First-principles data

formula	system	method	remark	electric quadrupole interaction constant C_Q(⁶⁷Zn) [MHz]
amorphous InGaZnO4 of low density (5.24 g/cm³)	Zn atom (bonded to 4 O; 3.74 Å from the defect) at an O vacancy (charge 0; the missing O was bonded to 1 In, 1 Ga and 1 Zn; nearest metals In at 1.4 Å, Ga at 1.4 Å, Zn at 2.6 Å, Zn at 3.4 Å and Zn at 3.5 Å)	HSE06 on r2SCAN geometries	such values missed their lab check; a learned potential made the glass	-17.8